DFT results

[r2SCAN meta-GGA] NaMg3Al6Si6O18(BO3)3(OH)4 [R3m]: rms displacement along one axis at 298 K (Na) = 0.133 Å, rms displacement along one axis at 298 K (Mg) = 0.072 Å, rms displacement along one axis at 298 K (Al) = 0.061 Å, rms displacement along one axis at 298 K (H) = 0.175 Å, rms displacement along one axis at 298 K (Si) = 0.057 Å, rms displacement along one axis at 298 K (B) = 0.065 Å
[HSE06 hybrid DFT] Sr5B3O9F [Pnma]: electronic permittivity = 2.75, refractive index = 1.66, birefringence = 0.032, reflectance below the gap = 0.061, electronic polarisability = 22.0 Å³ per formula unit